DFT results

* O interstitial near the SiO2/Si3N4 interface, 1.5 Å into the amorphous Si3N4 from interface 2, bonded to 3 Si at charge +2, bonded to 2 Si at charge -2: TASK (remark: one site in one model; shallow levels aren't counted; the defect moves or rebonds away from this site; its depth differs with its charge) q(EF = E_VBM), a-Si3N4 0.00 e, equilibrium charge state at EF = EC in a-Si3N4 -2 e
* H interstitial near the amorphous Al2O3/amorphous Si3N4 interface, 2.3 Å into the amorphous Si3N4 from interface 2, bonded to 1 N at charge +1, bonded to 1 Al + 1 Si at charge -1: r²SCAN (remark: one site in one model; shallow levels aren't counted; its depth differs with its charge) q(EF = E_VBM), a-Si3N4 1 e, equilibrium charge state at EF = EC in a-Si3N4 -1 e